Within PET-OMAD-S (machine-learned potential), InAgRb$_{4}$H$_{8}$ in Cmmm is found to have a shear modulus (Hill average) of 6.15 GPa, a Young's modulus (Hill average) of 15.69 GPa, a Poisson's ratio (Hill average) of 0.275, a longitudinal speed of sound in a polycrystal of 2.526 km/s, a transverse speed of sound in a polycrystal of 1.407 km/s and an elastic Debye temperature of 166.8 K.

Pd$_{2}$GeSi in Pmn2$_{1}$ was studied in GGA-PBEsol, where its lattice constant a equals 3.499 Å, its lattice constant b equals 5.660 Å, its lattice constant c equals 6.149 Å, its density equals 8.552 g/cm³ and its mean distance to the nearest neighbour equals 2.460 Å.